Simulation summary

formula	system	functional	remark	result
CH3-functionalized α-cristobalite SiO2(101) with 4.9 Si–CH3 sites/nm²	surface C atom (bonded to 3 H, and to N of the adsorbate; 2.3 Å above the adsorbate-free surface's top heavy atom) beside reacted Sn(NMe2)4 (split into C7H21N3Sn (with CH3 from the slab, with no bond to the surface) and C2H6N (on Si)), coverage 0.61 × 10¹⁴ cm⁻²	PBEsol ΔSCF on r²SCAN+rVV10 geometries	its lab check passed, but had no case like this; other products may be lower	carbon 1s ionisation energy referred to the adsorbate-free surface's vacuum level after calibration against a single measured line 290.88 eV
bare TiN(100)	C atom (bonded to 3 C and Ru; one of 2 alike) of intact adsorbed tricarbonyl(2,3-dimethylbutadiene)ruthenium, coverage 0.86 per nm²	RPBE ΔSCF on r²SCAN+rVV10 geometries	its lab check passed, but had no case like this; a charge-transfer final state, so the main line may lie higher	binding energy Eb of the carbon 1s level with respect to the Fermi energy after calibration to one experimental line 285.37 eV
bare (0001)-oriented ruthenium surface	C atom (in C9H9O3Ru; bonded to 2 H, C and Ru, and to Ru of the surface) of the adsorbed product of the step Ru(dmbd)(CO)3 → C9H9O3Ru* + H* (Ru(dmbd)(CO)3 dissociates at a C-H bond of one of the diene's methyls; dmbd = 2,3-dimethylbutadiene), coverage 0.99 × 10¹⁴ cm⁻²	PBEsol ΔSCF on r²SCAN+rVV10 geometries	its lab check passed, but had no case like this; the product may have lower forms	binding energy Eb of the carbon 1s level with respect to the Fermi energy after calibration to one experimental line 284.17 eV
bare RuAl(110)	C atom (in C8H10O2Ru; bonded to 3 H and C; one of 2 alike) of reacted tricarbonyl(2,3-dimethylbutadiene)ruthenium (split into C8H10O2Ru (on Al and Ru) and CO (on Ru)), coverage 1.00 per nm²	r²SCAN ΔSCF on r²SCAN+rVV10 geometries	its lab check passed, but had no case like this; other products may be lower; a charge-transfer final state, so the main line may lie higher	binding energy Eb of the carbon 1s level with respect to the Fermi energy after calibration to one experimental line 284.65 eV
bare (110)-oriented molybdenum surface	C atom (in CH3; bonded to 3 H, and to 3 Mo of the surface; one of 2 alike) of reacted GaMe3 (split into CH3Ga (on Mo) and 2 × CH3 (on Mo)), coverage 0.89 × 10¹⁴ cm⁻²	PBEsol ΔSCF on r²SCAN+rVV10 geometries	its lab check passed, but had no case like this; other products may be lower	binding energy Eb of the carbon 1s level with respect to the Fermi energy after calibration to one experimental line 284.24 eV
surface-hydroxylated (0001) α-Al2O3 (areal density of bridging OH = 15.3 nm⁻²)	C atom (bonded to H, O and 2 C) of intact adsorbed AlMe2(OiPr), coverage 0.73 × 10¹⁴ cm⁻²	r²SCAN ΔSCF on r²SCAN+rVV10 geometries	its lab check passed, but had no case like this	carbon 1s ionisation energy referred to the adsorbate-free surface's vacuum level after calibration against a single measured line 290.53 eV
bare Ir(111)	C atom (in C5H5; bonded to H and 2 C, and to Ir of the surface; C-C 1.43 to 1.49 Å, C-surface Ir 2.18 Å; one of 4 alike) of the adsorbed product of the step RuCp2 → Ru(C5H5)* + C5H5*, coverage 0.98 per nm²	r²SCAN ΔSCF on r²SCAN+rVV10 geometries	its lab check passed, but had no case like this; the product may have lower forms	binding energy Eb of the carbon 1s level with respect to the Fermi energy after calibration to one experimental line 284.31 eV
Si(100)-(2×1), with one H on each dimer atom	C atom (in CH3Zn; bonded to 3 H and Zn) of reacted ZnMe2 (split into CH3Zn (on Si) and CH3 (on Si)), coverage 0.85 per nm²	HSE06 ΔSCF on r²SCAN+rVV10 geometries	its lab check passed, but had no case like this; other products may be lower; a charge-transfer final state, so the main line may lie higher	carbon 1s ionisation energy referred to the adsorbate-free surface's vacuum level after calibration against a single measured line 288.54 eV
fluorinated monoclinic HfO2(-111) with a surface F density of 18.3 × 10¹⁴ cm⁻²	C atom (bonded to H and 2 C; one of 5 alike) of intact adsorbed aniline, coverage 0.76 × 10¹⁴ cm⁻²	r²SCAN ΔSCF on r²SCAN+rVV10 geometries	its lab check passed, but had no case like this; the surface is metastable, as it has a lower form; a bond of the surface opens	carbon 1s ionisation energy referred to the adsorbate-free surface's vacuum level after calibration against a single measured line 290.76 eV
amorphous InGaZnO4 with 6.9 OH per nm²	C atom (bonded to 3 H and C) of intact adsorbed acetic acid, coverage 0.86 per nm²	HSE06 ΔSCF on r²SCAN+rVV10 geometries	its lab check passed, but had no case like this; one small patch, and a learned potential made the glass; the surface is metastable, as it has a lower form	carbon 1s ionisation energy referred to the adsorbate-free surface's vacuum level after calibration against a single measured line 290.67 eV